First-principles data

a-InGaZnO$_4$, O atom (bonded to 2 In and 1 Zn; 3.86 Å from the defect) at interstitial H (charge -1; as a hydroxyl; nearest metals Zn at 2.5 Å, Zn at 2.6 Å, In at 2.6 Å, In at 2.8 Å and Ga at 2.9 Å) by r²SCAN (remark: such values missed their lab check; a learned potential made the glass; metals trap two of the electrons, and in HSE06 such forms are almost never as stable as charge +1; includes a lasting rearrangement of the glass; the sign means little, as η is near 1) => C_Q (e²qQ/h) of ¹⁷O 4.79 MHz, EFG asymmetry parameter η 0.90